DFT results

## Ge (germanium), Ti substitutional, charge state q = 0
PBEsol (partly with r2SCAN force constants) + T-matrix and Boltzmann transport results
remark: the same calculation in r2SCAN missed its lab check; from a small supercell, whose images affect the defect strongly; the host's gap nearly or wholly closes in this functional
lattice thermal conductivity at 300 K (1e17 defects/cm³): 49.8 W/(m K)
lattice thermal conductivity at 300 K (1e18 defects/cm³): 48.6 W/(m K)
lattice thermal conductivity at 300 K (1e19 defects/cm³): 41.7 W/(m K)
lattice thermal conductivity at 300 K (1e20 defects/cm³): 25.4 W/(m K)
lattice thermal conductivity at 300 K (1e21 defects/cm³): 10.3 W/(m K)

## 4H-SiC (P63mc), Sb on C's site, 4H polytype, hexagonal (h) C site, charge +1, no free-carrier scattering, 1e20 defects/cm³, averaged over directions
PBEsol (partly with r2SCAN force constants) + T-matrix and Boltzmann transport results
remark: the same calculation in r2SCAN missed its lab check on dopants that give free carriers; the defect's scattering is probably a little low; from a small supercell, whose images affect the defect strongly
lattice thermal conductivity at 300 K (with only the defect's force-constant change): 272 W/(m K)